{"compound": "CrRh(100)", "space_group": "Cmmm", "system": "11.4-Å-thick slab", "method": "r2SCAN+rVV10", "density of states within about 0.2 eV of the Fermi level [states/eV per atom]": 1.315}
{"compound": "Ag2HgSnSe2Te2", "space_group": "C2", "system": "substitutional Mn impurity at the Ag site, sublattice concentration 1/8", "method": "DFT-PBEsol", "remark": "doubtful: the moment doesn't fit the electron count, so bands are partly filled on this k-mesh", "calculated gap between filled and empty levels [eV]": 0.000}
{"compound": "NbNi2Al", "space_group": "P63/mmc", "system": "substitutional Ga impurity at the Al site, sublattice concentration 1/8", "method": "OFR2", "density of states within about 0.4 eV of the Fermi level [states/eV per atom]": 0.568}
{"compound": "Ga6PAs2Sb3", "space_group": "P1", "system": "Te substituting for Sb (site 3 of 3), 1 in 6", "method": "optB88-vdW", "remark": "doubtful: it includes the strain energy of another functional's geometry", "substitution energy [eV]": -0.12}